Computed values

Within r2SCAN, Sc2MgPd4Sn (space group R-3m) is found to have an electronic density of states N(EF) with SO coupling of 0.37 per eV per atom.

rhombohedral YMg2Au2Ga2 (space group R-3m, no. 166) was studied in r2SCAN, where its average Bader volume of Y equals 16.2 Å3, its average Bader volume of Mg equals 6.9 Å3, its average Bader volume of Au equals 34.5 Å3 and its average Bader volume of Ga equals 20.3 Å3.

monoclinic HgCrNpO6 (space group C2/c, no. 15) was studied in r2SCAN, where its Cr magnetic moment equals 1.61 μB and its Np magnetic moment equals 1.03 μB.

monoclinic Cs2Hg2UBr6 (space group C2/m, no. 12) was studied in r²SCAN+rVV10, where its hole effective mass at 15° from the normal to the ab plane equals 24 m₀ and its m* of holes at 15° from the a-axis equals 31 m₀.